Calculated properties

According to PBEsol-1/2, tetragonal ordered MgSn0.5Ge0.5N2 (I-4, #82) has a PBEsol-1/2 lowest direct band gap minus fundamental band gap of 0.00 eV.